Simulation summary

At the r2SCAN+D3(BJ)-ATM level, a N_C center (next to 2 Hf, 3 Ta and 1 V) in monoclinic HfTa4VC4 (P2/m) (1 in 16) shows a N(E) within ~0.4 eV of E_F of 0.338 states/eV per atom.
According to PET-OMat-S (machine-learned potential), a neutral Va_Sb center in orthorhombic Zr3Ni4Sb2As2 (Fmm2) (33-atom cell, from the pure elements) has a formation enthalpy of 3.66 eV.